With one-shot HSE06 on r2SCAN+rVV10 orbitals and geometries, we obtain for a slab model of the orthorhombic Pbcn HfO2 (010) surface (free-standing, 4 cation layers) (bare slab, Miller indices for a 4.9 × 5.7 × 5.2 Å cell) (remark: not checked against measurements; the k-mesh can miss a band edge) a depth of the bulk conduction band minimum below the mean vacuum level of the two faces of 2.03 eV.
With PBEsol on HSE06 geometries, we obtain for an O vacancy (charge +2; 0.5 Å into the amorphous Al2O3 from the interface; nearest its centre are O at 1.5 Å, Hf at 2.0 Å and Al at 2.0 Å) in a stack of amorphous Al2O3 capped with amorphous HfO2 (remark: atoms' shifts narrowly missed their lab check; one small model of the interface; includes a wider rearrangement of the stack) an initial-state O 1s BE shift due to the defect for the atom with the lower of 2 distinct values 2.8 Å from its center of 0.06 eV, an initial-state O 1s BE shift due to the defect for the atom with the higher of 2 distinct values 2.8 Å from its center of 0.31 eV, a change in initial-state O 1s binding energy caused by the defect at one atom 3.1 Å from its centre of 0.44 eV, an initial-state O 1s BE shift due to the defect for the atom with the lower of 2 distinct values 3.2 Å from its center of 0.27 eV, an initial-state O 1s BE shift due to the defect for the atom with the higher of 2 distinct values 3.2 Å from its center of 0.77 eV and a change in initial-state O 1s binding energy caused by the defect at one atom 3.4 Å from its centre of 0.28 eV.
With PBE0-D3(BJ)/SMD//B3LYP-D4, we obtain for the aqueous cleavage of the Si-O bond of Si(CH(CH3)2)(OH)2-OSiH3 (a cluster model of a low-k film or a silane's monolayer) by OH⁻ (3 further explicit waters, etchant at 1 mol/L, associative path) (remark: this method missed its lab check; the change with temperature is unreliable) a log10 of the pseudo-first-order Eyring rate constant per bond in s⁻¹ at 80 °C and 1 mol/L etchant of 3.2.
With scalar-relativistic MP2, we obtain for a two-atom system of uncharged Ca and La in free space (for the lowest-energy unrestricted determinant found) (remark: unlike r2SCAN's) a net number of unpaired electrons at 0.4 Å of 3, a net number of unpaired electrons at 0.45 Å of 3, a net number of unpaired electrons at 1.4 Å of 3, a net number of unpaired electrons at 2 Å of 1 and a net number of unpaired electrons at 2.6 Å of 1.
With r2SCAN+rVV10, we obtain for the NbN(110)/wz-AlN(0001)/NbN(110) stack in short circuit (abrupt monodomain MFM stack, film of 8 cation layers, rs-NbN strained to its lattice, layers numbered from tail to head of P) (remark: not checked against measurements) a local cation–anion polar displacement normal to the interface at cation plane 7 of 0.58 Å and a local cation–anion polar displacement normal to the interface at cation plane 8 of 0.60 Å.
Calculations on the gas-phase dissociative ionization e⁻ + Ru(PhEt)(C4H6) → Ru(C4H6)⁺ + PhEt + 2 e⁻ (PhEt: ethylbenzene, ligand: butadiene) with B2GP-PLYP-D3(BJ)//ωB97X-D3(BJ) (remark: not checked against measurements) yield a thermodynamic energy threshold E_thr at 0 K of 9.99 eV.
Calculations on the gas-phase dissociative ionization e⁻ + InCl(OMe) → In(OMe)⁺ + Cl + 2 e⁻ with ωB97M-V//ωB97X-D3(BJ) (remark: not checked against measurements) yield a thermodynamic energy threshold E_thr at 0 K of 10.26 eV.
Calculations on SiH3OH(ads) on Mo5Si3(110) with Si termination with r2SCAN+rVV10//rev-vdW-DF2 (remark: the same calculation in rev-vdW-DF2 missed its lab check on binding energies) yield an adsorption free energy in the harmonic approximation at 200 °C and 10 Pa of -0.27 eV, an adsorption free energy in the harmonic approximation at 300 °C and 10 Pa of -0.02 eV and an adsorption free energy in the harmonic approximation at 400 °C and 10 Pa of 0.24 eV.
Calculations on the hcp Ru(0001) / about 5 Å of melt-quenched TiN / hcp Ru(0001) junction (mean of 3 small samples, listed from the bottom up, close-packed rows parallel) with r2SCAN meta-GGA (remark: this method missed its lab check; a learned potential made the glass; the film has reacted with the leads) yield a W_sep,rigid at the weakest cut of 4.04 J m-2 and a relaxed work of separation at the weakest unrelaxed cut of 2.95 J m-2.
With RPBE//rev-vdW-DF2, we obtain for the dissociation of CH2* into CH* and H* on the Si-terminated TiSi(210) surface (lattice parameters b < c < a) an activation barrier relative to the adsorbed reactant of 0.99 eV.
Calculations on a surface Si atom (bonded to 4 Ni and Si, and to F and Mo of the adsorbate; 0.1 Å above the adsorbate-free surface's top heavy atom) beside reacted MoF6 (split into F4Mo (on Ni and Si) and 2 × F (on Si)) on bare (010) surface of NiSi (space group Pnma, b < a and b < c) (at a coverage of 0.89/nm²) with RPBE ΔSCF on r2SCAN+rVV10 geometries (remark: its lab check passed, but had no case like this; the thin slab distorts; the surface is metastable, as it has a lower form; other products may be lower) yield a Si 2p3/2 binding energy (referenced to the Fermi level, calibrated to one measured line) of 99.99 eV and a binding energy offset of the silicon 2p3/2 photoemission peak from the substrate's own peak of 0.31 eV.
Calculations on Ti(OMe)4 adsorbed on hydroxylated monoclinic ZrO2(-111), with 4.5 bridging OH per nm² (molecular adsorption, coverage 0.75 nm⁻²) with r2SCAN+rVV10 (remark: not checked against measurements; counts from the monomer, though the vapour can be largely dimers; a bond of the surface opens) yield a ΔE_ads (negative means binding) of -3.58 eV.
Calculations on CH3CCHC(CH3)O(ads) → CH3CCHC(CH2)O(ads) + H(ads) on the Mo(110) surface with harmonic transition-state theory on r2SCAN+rVV10//rev-vdW-DF2 (remark: the same calculation in rev-vdW-DF2 missed its lab check on barriers) yield a base-10 logarithm of the forward reaction rate constant in s⁻¹ at 200 °C of 8.3, a base-10 logarithm of the forward reaction rate constant in s⁻¹ at 300 °C of 9.1, a base-10 logarithm of the forward reaction rate constant in s⁻¹ at 400 °C of 9.6 and a log₁₀(k_−1/s⁻¹), reverse step, per site with θ = 1 for each reacting adsorbate, T = 300 °C of 2.6.
Calculations on F incorporated on the O sublattice next to Mg incorporated on the Ga sublattice (FO–MgGa) in beta-gallium(III) oxide in #12 (global-minimum configuration found for each charge state) with r2SCAN meta-GGA (remark: not checked against measurements) yield a P_min (q = 0), lowest principal value of the elastic dipole tensor P_ij (P > 0 for expansion) of 2.8 eV, an intermediate eigenvalue of the elastic dipole tensor in charge state 0 (positive for lattice expansion) of 3.5 eV and a largest eigenvalue of the defect force-dipole tensor at charge 0 (positive when the defect expands the lattice) of 5.1 eV.
Calculations on Mn on In's site in bixbyite In2O3 in Ia-3 (charge 0, spin 2, on the In site with 6 O at a mean 2.19 Å, about C2 symmetry, nucleus: In with 6 O at 2.16 to 2.24 Å, 3.75 Å from the atom with the most spin, mean of 2 alike) with DD-PBE0 on HSE06 geometries yield a ¹¹⁵In nuclear quadrupole coupling constant of 158 MHz and a net spin within the atom's Voronoi cell of 0.002 electrons.
With r2SCAN meta-GGA, we obtain for the CuAl(20-1) surface Cu vacancy (C2/m, Al/Cu-terminated) (topmost atoms moved to the most stable positions found in the ideal cut's cell, axes with β = 125°) (remark: this method missed its lab check on pure metals' adatoms; this form of the face wouldn't be stable in equilibrium) an E_m∥, migration barrier in the [0-10] direction of 0.86 eV.